DFT results

CdHg3S3Se (R3m) / Stillinger-Weber (force field) / G_Hill 26.10 GPa / polycrystalline Young's modulus (Hill) 68.67 GPa / second-order elastic constant C11 100.2 GPa / second-order elastic constant C12 44.36 GPa / second-order elastic constant C13 41.42 GPa / second-order elastic constant C33 104.0 GPa
KPt2Se3 (R-3m), with the lattice vectors of RbPt2Se3 / DFT-r2SCAN / mean distance to the closest neighbouring atom 2.629 Å / mean K-site bond distance (CN = 6) 3.525 Å
Au2Tl2I3Br5 (P1), -1.5% biaxial strain in the (001) plane / DFT-HSE06 / theoretical band gap E_g 0.96 eV
In7AlP8 (R3m) / DFT-r2SCAN / frequency of the lowest Γ-point optical mode (negative values denote imaginary frequencies) 29.14 1/cm / average κ_L at 300 K 34.51 W m⁻¹ K⁻¹ / basal-plane (⊥ c) lattice thermal conductivity at T = 300 K 38.24 W m⁻¹ K⁻¹ / lattice thermal conductivity parallel to c (300 K) 27.05 W m⁻¹ K⁻¹ / average κ_L at 300 K (isotopically pure) 34.70 W m⁻¹ K⁻¹
YCoH6 (R-3m) / vdW-DF2 / electron band mass 0.71 m0
Cu3InGa2Te6 (Cm) / DFT-PBEsol / compression modulus 53 GPa
NaSbTe2 (R3m) / OFR2 / atomic volume 31.3 Å³ per atom
elemental silver (Fm-3m), (111)-plane biaxial strain: +1.5% / DFT-PBEsol / phonon-induced electrical resistivity parallel to the basal plane at 300 K 1.777 micro-ohm cm / ρ_ph(300 K) along c 1.704 micro-ohm cm / electron-phonon interaction constant lambda 0.132 / electronic MFP λ_e (T = 300 K) 49.82 nm [measured: unstrained Ag (Fm-3m): resistivity 1.59 μΩ cm (bulk), electron–phonon coupling constant 0.1 (point-contact (transport-like) lambda, free-electron model, point-contact spectroscopy)]
TaNbWAg3 (Pm) / SG4 / DOS within ~0.2 eV of E_F 0.810 states/eV per atom
BaMgPH (P6_3mc) / DFT-PBEsol / electron band mass 0.39 m0
Al4TiGeO10 (Amm2), with the lattice vectors of Al4HfTiO10 / DFT-HSE06 / frequency of the lowest Γ-point optical mode (negative values denote imaginary frequencies) 74.62 1/cm
In3GaAl2N6 (P3m1), (0001)-plane biaxial strain: -2.4% / r²SCAN+D3(BJ)-ATM / strain energy 16.08 meV/atom / average of the two in-plane principal stresses (tension taken as positive) -8.547 GPa
Ti3SeS (Cmcm) / PET-OMat-S (machine-learned potential) / compression modulus 47 GPa
VH (Cccm), on the lattice of TaH / r²SCAN-L / DOS within ~0.2 eV of E_F 0.463 states/eV per atom / average band velocity magnitude at E_F 3.176 10⁵ m/s
Pb2Ge2STe3 (R3m), (0001)-plane biaxial strain: +1.2% / DFT-r2SCAN (remark: without LO-TO splitting) / ω_max(Γ) 199 1/cm
RhIr2 (I4/mmm) / vdW-DF2 / DOS within ~0.2 eV of E_F 1.273 states/eV per atom / average band velocity magnitude at E_F 5.119 10⁵ m/s